{"formula": "amorphous mixed oxide of indium, gallium and zinc in the atomic proportions 2:1:2", "case": "H on metal at interstitial H (charge -1)", "xc": "HSE06 on r2SCAN geometries", "remark": "such values missed their lab check, which had only other elements; a learned potential made the glass; some sites aren't minima in HSE06; some sites include a lasting rearrangement of the glass; most sites probably have a lower form", "mean ²H abs(C_Q), 8 sites bonded to 1 In and 1 Zn [MHz]": 0.055, "⟨abs(C_Q)⟩ of ²H over 5 sites bonded to 2 Zn [MHz]": 0.059}
{"formula": "monoclinic hafnium oxide", "case": "F replacing O next to Sc replacing Hf, charge state 0, at the O site coordinated by 3 Hf at 2.04–2.14 Å", "xc": "r2SCAN meta-GGA", "remark": "such values missed their lab check, which had only other elements; the frozen core may make Hf's shifts 10 to 20% too large", "Hf 4f initial-state CLS (binding-energy scale, perfect-crystal reference) of one atom at a distance of 2.8 Å from the defect centre [eV]": 0.20, "Hf 4f initial-state CLS (binding-energy scale, perfect-crystal reference) of one atom at a distance of 3.1 Å from the defect centre [eV]": 0.26}
{"formula": "ordered In₀.₂₅Al₀.₇₅As", "sg": "P-43m, cubic", "case": "Ta interstitial, alloy with an ordered atomic arrangement", "xc": "HSE06 hybrid DFT", "remark": "a lower state may be missing; this method missed its lab check", "most positive stable charge state [e]": 2}
{"formula": "exchange reaction SiF₄(g) + SiCl(CH₃)₃(g) → SiClF₃(g) + SiF(CH₃)₃(g)", "xc": "PW6B95-D3(BJ)//ωB97X-D3(BJ)", "remark": "not checked against measurements", "activation enthalpy ΔH‡ at 298 K for the singlet pathway from isolated reactants [kJ mol⁻¹]": 145.7}
{"formula": "thermal ALD of RhSi on Si-terminated MnP-type RhSi(011) (axes b < a < c) from Rh(acac)(CO)2, then SiH2I2", "case": "doses: 10 Pa for 2 s then 100 Pa for 10 s, with 5 s purges, acac: acetylacetonate", "xc": "a mean-field microkinetic model on RPBE//rev-vdW-DF2 (worse than guessing on published processes)", "remark": "this model missed its lab check; growth from the precursor alone may be false; the precursor already loosens a ligand as it lands; the model has no sink for the precursor's carbon, so any that stays limits growth; some by-products' volatility is assumed; self-limited growth, with solid SiO2 favoured", "net Rh GPC at 400 °C [atoms/nm²]": 1.7, "net Si GPC at 400 °C [atoms/nm²]": 1.6}
{"formula": "oxidation of Si(SiH₃)F₂-H at its Si-H bond by CH3C(O)OOH with added HF in aqueous solution (cluster model of Si)", "case": "stepwise oxidation mechanism, with 3 additional explicit waters, etchant as a preformed complex at 1 M", "xc": "ωB97M-V/SMD//B3LYP-D4", "remark": "this method missed its lab check; the change with temperature is unreliable", "ΔG‡ at 80 °C (maximum rise in G from the reactants or any prior minimum) [kJ mol⁻¹]": 87.7, "log10(k_Eyring/s⁻¹) per bond at 80 °C with 1 mol/L pre-associated etchant": -0.1}
{"formula": "LaF₃ (0001)", "case": "ligand transfer F* + BCl3 → Cl* + BFCl2, which hands Cl to a top La atom (originally bonded to 9 F; already with 1 Cl in place of as many F), simulation cell with a 1.33 nm² cross-section parallel to the surface", "xc": "ωB97M-V//r2SCAN+rVV10", "remark": "r2SCAN+rVV10 missed its lab check on barriers; a lower path may exist; other bonds change too", "activation barrier relative to the adsorbed state [eV]": 0.57, "transition-state energy relative to the separated reactants [eV]": -0.77, "reverse barrier from the adsorbed products [eV]": 0.43}
{"formula": "the reaction SiCl4* → SiCl3* + Cl* on Ni/Si-terminated NiSi(111) precovered with 7.8 Ni per nm²", "case": "1.16 nm² cell", "xc": "harmonic transition-state theory on optB88-vdW//rev-vdW-DF2", "remark": "the same calculation in rev-vdW-DF2 missed its lab check on clean surfaces' barriers; DFT didn't follow the whole path; may be too fast, as any rise to the separated fragments isn't counted", "base-10 logarithm of the forward reaction rate constant in s⁻¹ at 200 °C": 11.0, "base-10 logarithm of the forward reaction rate constant in s⁻¹ at 300 °C": 11.2, "base-10 logarithm of the forward reaction rate constant in s⁻¹ at 400 °C": 11.4, "log10 of the reaction probability per incident gas molecule at 300 °C": 0.0}
{"formula": "α-cristobalite SiO2(101) with 4.9 single silanols per nm²", "case": "band of the O-H stretch of OH bonded to Si (one mode per cell) at the reacting site after the step O-H* + SiMe3(NMe2) → O-SiMe3* + HNMe2, 1.6 nm² cell", "xc": "rev-vdW-DF2", "remark": "not checked against measurements; the product may have lower forms", "IR intensity per cell from the dynamic dipole normal to the surface [km/mol]": 13}
{"formula": "ruthenium monosilicide (RuSi)", "sg": "Pm-3m, cubic", "case": "Ca diffusion by exchange with a vacancy, Si-site substitutional–vacancy pair, vacancy also on the Si site", "xc": "r2SCAN meta-GGA", "remark": "not checked against measurements; activation energies built on it missed their lab check", "3D migration barrier [eV]": 2.41, "E_saddle,max (solute hops) − E_min (solute–vacancy pair) [eV]": 2.41}
{"formula": "wurtzite gallium nitride", "case": "Ca replacing Ga next to Mn replacing Ga, charge -1, spin 2, about Cs symmetry, nucleus: Ga with 4 N at 1.94 to 1.95 Å, 3.12 Å from the atom with the most spin, mean of 2 alike", "xc": "HSE06 hybrid DFT", "remark": "the isotropic part lacks core polarization", "isotropic hyperfine parameter a(⁶⁹Ga) [MHz]": 9.04, "b(⁶⁹Ga) (axial hf term, A∥ = a + 2b) [MHz]": 0.70}
{"formula": "Ge(111), with one H on each top Ge atom", "case": "etch step (*Ge)SiI3 + I(g) → *Ge• + SiI4(g) (I• breaking the last Si-Ge back bond, from the Si side), 1.25 nm² cell", "xc": "RPBE//r2SCAN+rVV10", "remark": "r2SCAN+rVV10 missed its lab check on barriers; a barrierless path may exist; its electronic state is in doubt; semilocal DFT tends to lower or remove radicals' barriers", "reverse barrier from the adsorbed products [eV]": 1.57}
{"formula": "interstitial oxygen near the SiO₂-on-Si₀.₅Ge₀.₅(001) interface, Si₀.₅Ge₀.₅ strained to Si", "case": "0.9 Å into the Si0.5Ge0.5 from interface 2, bonded to 2 Si at charge 0, bonded to 2 Si at charge -2, Fermi level at the VBM of Si0.5Ge0.5, against O2 molecules", "xc": "r2SCAN meta-GGA", "remark": "one site in one model; the defect moves or rebonds away from this site; not checked against measurements", "formation energy of the 0 charge state [eV]": -3.88}
{"formula": "the first transition state in the aqueous cleavage of the Si-C bond of SiF3-CH2SiH3 (a cluster model of SiC or SiCO) by two HF", "case": "3 further explicit waters, etchant at 1 mol/L, its parts already together, associative path; at this point: Si-F forms and H transfer", "xc": "B3LYP-D4/C-PCM", "Si–C distance to the leaving group [Å]": 1.830, "absolute value of the imaginary frequency [cm^-1]": 138, "Si-F distance (forming bond) [Å]": 2.338, "angle of the bond being formed to the leaving-group bond [degrees]": 83}
{"formula": "surface obtained by adding 6.3 Cl atoms per nm² to bare Al(100)", "case": "recoil ejection of AlCl2 from the surface, one trajectory at 0 K in a 1.27 nm² cell, AlCl₂ recoiling as a unit along the outward normal with 2.807 eV, with 2 Al-Cl bonds to the surface and Al 1.81 Å under the highest atom, departing fragment: kicked atoms with clinging ligands, less any broken away", "xc": "r2SCAN molecular dynamics", "F_restore on the departing fragment, t = 23.28 fs [eV/Å]": 2.07, "F_restore on the departing fragment, t = 50.49 fs [eV/Å]": 2.37, "F_restore on the departing fragment, t = 97.24 fs [eV/Å]": 0.55, "F_restore on the departing fragment, t = 186.84 fs [eV/Å]": -0.28, "F_restore on the departing fragment, t = 330.98 fs [eV/Å]": -0.12}
{"formula": "C", "sg": "Fd-3m", "case": "B on C's site next to S on C's site, charge 0, spin 1/2, about Cs symmetry, nucleus: S with 3 C at 1.70 to 1.76 Å and 1 B at 1.72 Å, part of the defect and with the most spin", "xc": "PBEsol on HSE06 geometries", "remark": "the sign means little, as η is near 1", "³³S quadrupolar coupling constant CQ [MHz]": 15.7}